In6GaTe6Se in Cm, neutral Te vacancy (site 4 of 6), 42-atom cell, from the pure elements by mBEEF (remark: doubtful: it includes the strain energy of another functional's geometry) -> formation energy E_f 1.00 eV
Co6 Ni6 Pd1 Pt3 in Fmm2 by PET-OMat-S (machine-learned potential) -> shear sound speed (polycrystalline) 2.820 km s⁻¹, Debye temperature Θ_D from the average sound velocity 406.7 K
Au4 Ba1 Sn2 Sr3 in C2 by r2SCAN meta-GGA -> average distance from Ba to its 15 nearest neighbors 3.670 Å, average distance from Sr to its 15 nearest neighbors 3.647 Å
In1 N1 Sr1 in P4/nmm by r2SCAN meta-GGA -> density of states within about 0.2 eV of the Fermi energy 0.164 states/eV per atom
Ta1 W1 in P-1, neutral N interstitial defect (N_i), 32-atom cell, W-rich by DFT (PBEsol) -> formation energy E_f -1.87 eV
Mg1 Sn1 Te4 Tl2 in I-42m by r2SCAN meta-GGA -> lattice parameter a 8.659 Å, c lattice constant 7.207 Å
Ag6 La5 Sr1, (010)-oriented slab, about 8 Å thick ({110} on the underlying cubic axes), with Au for the outermost Ag by HSE06 hybrid DFT -> density of states within about 0.2 eV of the Fermi energy 0.746 states/eV per atom
Sr2Pd3InSn4 in P-4m2 by optB88-vdW -> density of states within about 0.4 eV of the Fermi energy 0.443 states/eV per atom
NbRh in P2/m, Au substituting for Rh (site 2 of 2), 1 in 12 by AM05 -> density of states within about 0.4 eV of the Fermi energy 0.919 states/eV per atom
Al4 As1 P2 Sb1 in P3m1, (11-20)-oriented surface, 8.0 Å film by r2SCAN+rVV10 -> IP 5.41 eV
Cd4 Mg1 S3 Te2 in I-4m2, (100)-oriented surface, 8.6 Å film by TM (remark: doubtful: it includes the strain energy of another functional's geometry) -> surface energy 0.38 J m-2
As3 In5 N2 in Cm by WC -> density of states within about 0.4 eV of the Fermi energy 0.060 states/eV per atom
Ca1 La2 N4 Th1 in I4/mmm by r2SCAN+D4 -> atomic volume 17.6 Å³/atom
In3 Ni2 in P-3m1 by AM05 -> density of states within about 0.2 eV of the Fermi energy 0.335 states/eV per atom
Pb2 Pd6 Sc1 in P-62m by HSE06 hybrid DFT -> atomic volume 17.6 Å³/atom
Pt2 S1 Se7 V2 in Pm, I substituting for Se (I_Se) (site 2 of 7), 1 in 14 by rVV10 -> density of states within about 0.4 eV of the Fermi energy 0.423 states/eV per atom, DOS spin polarization near E_F 45.73 %, net spin magnetisation per cell 4.707 μB, maximum atom-resolved spin moment 1.256 μB